Simulation summary

Li$_{2}$YIn in Fm$\bar{3}$m, #225 by DFT-r2SCAN → real part of the relative permittivity at 633 nm 8.2, dielectric loss factor ε″ at 633 nm wavelength 14
Y$_{2}$Cu$_{3}$Si in Pmm2, #25 by DFT-r2SCAN → real part of the relative permittivity at 633 nm -9.8, dielectric loss factor ε″ at 633 nm wavelength 13
BaCuAs in P6$_{3}$/mmc, #194 by r2SCAN+rVV10 → real part of the relative permittivity at 633 nm 14, dielectric loss factor ε″ at 633 nm wavelength 15
ScCuAl$_{2}$ in Cmcm, #63 by DFT-r2SCAN → real part of the relative permittivity at 633 nm -0.95, dielectric loss factor ε″ at 633 nm wavelength 26
ZrPd8Al2 in C2/m by DFT-r2SCAN → real part of the relative permittivity at 633 nm 0.06, dielectric loss factor ε″ at 633 nm wavelength 21
YNiAl2 in Cmmm by DFT-r2SCAN → real part of the relative permittivity at 633 nm -4.1, dielectric loss factor ε″ at 633 nm wavelength 11
BaCaMg$_{2}$Ag$_{4}$ in R$\bar{3}$m, #166 by DFT-r2SCAN → real part of the relative permittivity at 633 nm -11, dielectric loss factor ε″ at 633 nm wavelength 6.6
NbWTe4 in Cm by r2SCAN+rVV10 → real part of the relative permittivity at 633 nm 8.9, dielectric loss factor ε″ at 633 nm wavelength 9.5
Mg$_{4}$Pd$_{2}$CuAu in R$\bar{3}$m, #166 by DFT-r2SCAN → real part of the relative permittivity at 633 nm -11, dielectric loss factor ε″ at 633 nm wavelength 6.4
Hf$_{6}$NiSn$_{2}$ in P$\bar{6}$2m, #189 by DFT-r2SCAN → real part of the relative permittivity at 633 nm 0.27, dielectric loss factor ε″ at 633 nm wavelength 20
Sr2PdSb2 in C2/m by r2SCAN+rVV10 → real part of the relative permittivity at 633 nm 8.0, dielectric loss factor ε″ at 633 nm wavelength 12
CrFe$_{12}$Ge$_{3}$ in Pm$\bar{3}$m, #221 by DFT-r2SCAN → real part of the relative permittivity at 633 nm -11, dielectric loss factor ε″ at 633 nm wavelength 33
Y3Ga3Ge2 in Cmcm by DFT-r2SCAN → real part of the relative permittivity at 633 nm 4.9, dielectric loss factor ε″ at 633 nm wavelength 21
Hf$_{2}$Zr$_{3}$N$_{4}$ in P$\bar{3}$m1, #164 by DFT-r2SCAN → real part of the relative permittivity at 633 nm -7.5, dielectric loss factor ε″ at 633 nm wavelength 9.2
Sr$_{2}$Cu$_{3}$AuSn$_{4}$ in P$\bar{4}$m2, #115 by DFT-r2SCAN → real part of the relative permittivity at 633 nm -6.9, dielectric loss factor ε″ at 633 nm wavelength 9.1
Ca$_{2}$Ir$_{4}$Ga$_{3}$Sn in P$\bar{4}$m2, #115 by DFT-r2SCAN → real part of the relative permittivity at 633 nm -4.0, dielectric loss factor ε″ at 633 nm wavelength 25
La$_{4}$AgGa$_{12}$ in Im$\bar{3}$m, #229 by DFT-r2SCAN → real part of the relative permittivity at 633 nm -8.3, dielectric loss factor ε″ at 633 nm wavelength 30
Ti$_{5}$Ru in P6$_{3}$/mmc, #194 by DFT-r2SCAN → real part of the relative permittivity at 633 nm -2.1, dielectric loss factor ε″ at 633 nm wavelength 20
Y3RhPd2 in Cmmm by DFT-r2SCAN → real part of the relative permittivity at 633 nm -5.1, dielectric loss factor ε″ at 633 nm wavelength 8.6
Nb$_{2}$Ru$_{5}$AlSi$_{2}$ in P4/mbm, #127 by DFT-r2SCAN → real part of the relative permittivity at 633 nm 9.0, dielectric loss factor ε″ at 633 nm wavelength 25
RuRhPt$_{2}$ in R3m, #160 by DFT-r2SCAN → real part of the relative permittivity at 633 nm -31, dielectric loss factor ε″ at 633 nm wavelength 30
Sc$_{3}$Ru$_{3}$GeSi$_{2}$ in P$\bar{6}$2m, #189 by DFT-r2SCAN → real part of the relative permittivity at 633 nm 2.2, dielectric loss factor ε″ at 633 nm wavelength 22
La3Cu4Zn4 in Immm by DFT-r2SCAN → real part of the relative permittivity at 633 nm -10, dielectric loss factor ε″ at 633 nm wavelength 10
Pt5Sb2 in Cmcm by DFT-r2SCAN → real part of the relative permittivity at 633 nm -3.4, dielectric loss factor ε″ at 633 nm wavelength 23
YCu$_{6}$O$_{8}$Cl in Fm$\bar{3}$m, #225 by DFT-r2SCAN → real part of the relative permittivity at 633 nm 3.6, dielectric loss factor ε″ at 633 nm wavelength 6.0
VMnRu$_{4}$Si$_{2}$ in R$\bar{3}$m, #166 by DFT-r2SCAN → real part of the relative permittivity at 633 nm 23, dielectric loss factor ε″ at 633 nm wavelength 29
La2IrPtIn4 in Amm2 by DFT-r2SCAN → real part of the relative permittivity at 633 nm 2.4, dielectric loss factor ε″ at 633 nm wavelength 23
Zr$_{4}$Re$_{2}$N in Fd$\bar{3}$m, #227 by DFT-r2SCAN → real part of the relative permittivity at 633 nm -0.98, dielectric loss factor ε″ at 633 nm wavelength 29
La$_{4}$MgZn$_{3}$ in Pmmm, #47 by DFT-r2SCAN → real part of the relative permittivity at 633 nm -4.0, dielectric loss factor ε″ at 633 nm wavelength 22
LiSrGe$_{2}$ in Pnma, #62 by DFT-r2SCAN → real part of the relative permittivity at 633 nm 7.5, dielectric loss factor ε″ at 633 nm wavelength 11
ZrGa$_{6}$Al in Cmmm, #65 by DFT-r2SCAN → real part of the relative permittivity at 633 nm -16, dielectric loss factor ε″ at 633 nm wavelength 39
ErCo2Ge2 in #139 by DFT-r2SCAN → real part of the relative permittivity at 633 nm 1.7, dielectric loss factor ε″ at 633 nm wavelength 14